Calculated properties

gaseous BMe3(thf) (name: trimethyl(tetrahydrofuran)boron) was studied in binary-encounter-Bethe (BEB) theory on Hartree-Fock orbitals with an ωB97M-V threshold (remark: not checked against measurements), where its Maxwellian electron-impact ionization rate coefficient at T_e = 2 eV equals 3.6e-16 m³/s, its Maxwellian electron-impact ionization rate coefficient at T_e = 3 eV equals 3.3e-15 m³/s, its Maxwellian electron-impact ionization rate coefficient at T_e = 5 eV equals 2.4e-14 m³/s and its Maxwellian electron-impact ionization rate coefficient at T_e = 10 eV equals 1.4e-13 m³/s.

Within ωB97M-V//ωB97X-D3(BJ), the gas-phase ion-pair formation e⁻ + TeCl(NEt2) → TeCl⁻ + NEt2⁺ (rearranged) + e⁻ (remark: not checked against measurements) is found to have an E_th (thermochemical, 0 K) of 4.70 eV.

Within r²SCAN+rVV10, an isolated Ga adatom on Co(0001) (remark: this method missed its lab check on metal adatoms) is found to have an E_ads (vs. isolated atom, negative = bound) of -3.453 eV.

The reaction Me* → CH2* + H* (ligand's decomposition on a metal; following CH4 → Me* + H) on uncovered Pt(111) surface (1.07 nm² cell) was studied in RPBE//r²SCAN+rVV10 (remark: not checked against measurements; its electronic state is in doubt), where its reaction energy equals 0.34 eV.

A Ga atom (bonded to 4 O; to 5 O without the defect; 3.67 Å from the defect) at an O vacancy holding one H (charge +1; as H on metal; the missing O was bonded to 3 In and 1 Ga; nearest metals In at 2.5 Å, In at 2.5 Å, In at 2.7 Å, Ga at 2.7 Å and In at 3.0 Å) in indium gallium oxide (amorphous, 1 In per 1 Ga) was studied in DFT-r2SCAN (remark: not checked against measurements; a learned potential made the glass; includes a lasting rearrangement of the glass; without the cell's charged background, about 0.2 eV higher per unit of positive charge; with the core hole its sign may differ), where its Ga 1s binding energy shift without final-state effects, relative to the Ga average in the defect-free film equals -0.04 eV and its change in the atom's initial-state Ga 1s binding energy on introducing the defect equals -0.01 eV.

the reaction [Ca(NO3)(H2O)6]⁺ ⇌ [Ca(NO3)(OH)(H2O)4] + H2O + H⁺ in aqueous solution (ligand, in any protonation state: nitrate) was studied in r²SCAN-D4/SMD//B3LYP-D4 with 12 explicit outer waters (remark: the same calculation in ωB97M-V/SMD missed its lab check; the method's mean absolute error on like measurements is 2.6 log units; a species may have a lower form), where its ionisation constant pKa at 25 °C equals 10.7.

the gas-phase abstraction Zr(N(CH3)2)4 + CH3 → Zr(CH3NCH2)(N(CH3)2)3 + CH4 was studied in transition-state theory with Eckart tunneling on ωB97M-V//ωB97X-D3(BJ) (remark: not checked against measurements), where its log10 of the per-collision reaction probability at 100 °C in the high-pressure limit equals -7.7, its log10 of the per-collision reaction probability at 200 °C in the high-pressure limit equals -7.0, its log10 of the per-collision reaction probability at 300 °C in the high-pressure limit equals -6.4 and its log10 of the per-collision reaction probability at 400 °C in the high-pressure limit equals -6.0.

One impact of a neutral 25 eV Ar atom on reconstructed F-terminated amorphous Al2O3 (incident along the normal, aimed at a point 0.1 Å from the highest atom, which is F, on a line that passes 0.07 Å from F 1.3 Å above the top and 0.98 Å from Al at the top, slab at 0 K, at the moment of the greatest force on the projectile) was studied in DFT-r2SCAN (remark: not checked against measurements; one trajectory, not a mean; a learned potential made the glass), where its potential energy U, with U = 0 for the slab at rest and the projectile infinitely far away equals 10.06 eV.

Within PBEsol on HSE06 geometries, Ti on Mg's site in MgO in Fm-3m (charge 0, spin 1, about C2h symmetry, nucleus: Ti with 6 O at 2.14 to 2.19 Å, part of the defect and with the most spin) (remark: not checked against measurements) is found to have a quadrupole coupling constant eQV_zz/h for titanium-47 of -37.7 MHz.

Within HISS, an O vacancy near the interface of HfO2 on Ge(001) (0.4 Å into the amorphous HfO2 from interface 1, the upper (001) face of Ge against HfO2, at a site bonded to 2 Ge + 1 Hf) (remark: one site in one model; shallow levels aren't counted) is found to have a stable charge q for E_V ≤ E_F ≤ E_C of Ge of 0.00 e.

Within RPBE on r²SCAN geometries, a ruthenium-on-palladium substitution in Pd2Si in P-62m (the lowest of the inequivalent sites, rich limits set by the pure elements or spontaneous vacancies, ignoring other compounds) (remark: not checked against measurements) is found to have a heat of solution of bulk ruthenium at the Pd-rich limit of 0.73 eV and a heat of solution of bulk ruthenium at the Si-rich limit of -0.27 eV.

The band of the scissor of NH2 bonded to Si (6 modes per cell) at the reacting site before the step N-MoF5* + N2H4 → N-MoF4(NHNH2)* + HF (earlier: MoF6 binds at N-H and loses F as HF; one surface proton had also moved) on β-Si3N4(0001) with 6.0 NH2 and 6.0 NH per nm² (1.5 nm² cell) was studied in DFT-PBEsol (remark: not checked against measurements; rough, from few k-points), where its in-plane infrared intensity I_x + I_y per cell equals 44 km/mol.